First-principles data

r2SCAN gives La2Pd3PtIn2 [P3m1] an elastic stiffness constant C11 of 152 GPa, an elastic stiffness constant C12 of 85.9 GPa, an elastic stiffness constant C13 of 63.6 GPa, an elastic stiffness constant C33 of 118 GPa, an elastic stiffness constant C44 of 30.7 GPa and an elastic stiffness constant C14 of -1.0 GPa.
r2SCAN predicts that Sr2AgHfS5 [Cmc21] has an elastic stiffness constant C11 of 115 GPa, an elastic stiffness constant C12 of 32.3 GPa, an elastic stiffness constant C13 of 34.6 GPa, an elastic stiffness constant C22 of 62.7 GPa, an elastic stiffness constant C23 of 39.2 GPa and an elastic stiffness constant C33 of 79.6 GPa.